Computed values

HISS run on SrYAgSTe2 (Cmcm), (010) surface, 21.4 Å film finished: ionisation energy = 4.12 eV
DFT-r2SCAN run on K2PuCl6 (001) (C2/m), 12.0 Å film (remark: doubtful: the cells may differ in a second way, such as a distortion that only some of them made, so their differences needn't come from the stated change) finished: ionisation energy = 6.55 eV
PBEsol+D3(BJ) run on Cd5S3Se2 (010) (Imm2), 10.5 Å film finished: ionisation energy = 5.81 eV
DFT (LDA) run on Cs2BaCd2O4 (C2/m), (010) surface, 4.0 Å film finished: ionisation energy = 3.09 eV
r²SCAN+D3(BJ) run on ScTeI (Pmmn), atomically thin sheet, 2 layers finished: ionisation energy = 5.49 eV
DFT-HSE06 run on Sn3Ge2Si (100) (I-4m2), 8.6 Å film, hydrogen-capped finished: ionisation energy = 4.82 eV
DFT-r2SCAN run on K2NaTiOF5 (100) (I4mm), 8.8 Å film finished: ionisation energy = 7.20 eV
DFT-HSE06 run on NaAgF2 (100) (C2/m), 10.9 Å film finished: ionisation energy = 6.84 eV